DFT results

## Li2HPS4 (space group P1), -1% axial strain in the [100] direction
DFT-HSE06 results
lattice parameter c: 6.380 angstrom
density: 1.894 g/cm^3
average nearest-neighbor distance ⟨dNN⟩: 1.946 angstrom
mean ε_trans: 0.403 %

## Cu3PTe4 (space group P-43m)
MACE-MPA-0 (machine-learned potential) results
remark: without LO-TO splitting
maximum zone-center phonon frequency (no LO-TO splitting): 232 cm⁻¹

## Mo2PtCo5 intermetallic (space group Amm2)
DFT (LDA) results
remark: doubtful: it includes the strain energy of another functional's geometry
ΔHf: -0.1 eV/atom

## C28Cl14O6 (space group P21/c)
HSEsol results
theoretical minimum direct band gap: 1.356 eV

## AgSb2Br12 (space group P-1), +2.4% (001) biaxial strain
rVV10 results
mean density of states in a window of roughly ±0.4 eV centred on EF: 0.602 states/eV per atom
strain energy: 2.102 meV/atom
half-trace of the in-plane stress tensor (compression negative): 0.488 GPa

## MoSe2 (molybdenum selenide) (space group R-3m)
r²SCAN+rVV10 results
atomic volume: 20 A^3/atom

## Cs2UO4 (space group Cmmm)
DFT-PBEsol results
atomic volume: 26 A^3/atom

## Tl2O (thallium oxide), 2D form
DFT-r2SCAN results
remark: without LO-TO splitting
maximum zone-center phonon frequency (no LO-TO splitting): 412 cm⁻¹